Simulation summary

Calculations on the (101) surface plane of FeCoSi₂ (P2₁) with DFT-r2SCAN yield a WF of 5.0 eV.
Calculations on the (20-1) surface of Sr2NiSi2 (C2/m) (no spin) with DFT-r2SCAN yield a WF of 2.4 eV.
Calculations on the (21-30) surface of Ru2ZnSn (P63/mmc) with r2SCAN+rVV10 yield a WF of 4.6 eV.
With DFT-r2SCAN, we obtain for the (112̄0) surface plane of Ni₂CuGe₃ (P6₃/mcm) a WF of 4.6 eV.
With DFT-r2SCAN, we obtain for the (110) surface plane of Mg₂FeIr₅B₂ (P4/mbm) a WF of 4.3 eV.
With DFT-r2SCAN, we obtain for the (01-13) surface of ScTa3N4 (P-3m1) a WF of 3.5 eV.
With DFT-r2SCAN, we obtain for the (101) surface plane of LaPtN (P4₂/mmc) a WF of 2.3 eV.
Calculations on the (331) surface of LuRh2Pb (Fm-3m) with DFT-PBEsol yield a WF of 3.6 eV.